{"formula": "PtPdIn", "sg": "No. 12", "case": "neutral Pt-on-Pd antisite (Pt_Pd), 36-atom host supercell", "xc": "r2SCAN+SOC", "N(E) within ~0.4 eV of E_F [states/eV per atom]": 0.360}
{"formula": "(010) Zr2NiS4 surface", "sg": "No. 8", "case": "5.5-Å-thick slab", "xc": "HSE06", "conduction band minimum below the vacuum level [eV]": 4.26}
{"formula": "diiron silicide", "sg": "No. 164", "case": "Pt substituting for Si (Pt_Si), 1 in every 12 substituted", "xc": "PBEsol", "unit cell dimension a [Å]": 3.906, "lattice parameter c [Å]": 4.801, "average bond length at the dopant site (8 nearest neighbors) [Å]": 2.483, "lattice volume change on a per-atom basis [%]": 1.724}
{"formula": "Pd2In3", "sg": "P-3m1", "case": "As substituting for In (6-fold site), 1 in 18", "xc": "BEEF-vdW", "remark": "doubtful: it includes the strain energy of another functional's geometry", "substitution energy E_sub [eV]": 0.77}
{"formula": "Zr3NiCu2Al3", "sg": "P31m", "case": "neutral Cu interstitial, 27-atom cell, from the pure elements", "xc": "r2SCAN+SOC", "energy of formation [eV]": 2.75}
{"formula": "La2Fe2Al2C", "sg": "No. 12", "xc": "HISS+SOC", "computed E_g [eV]": 0.00}
{"formula": "MgHgS2", "sg": "No. 31", "xc": "HSE06", "computed E_g [eV]": 1.90}
{"formula": "Mo6Cr7", "sg": "No. 166", "xc": "r2SCAN", "mean atomic volume [Å^3/atom]": 13.5}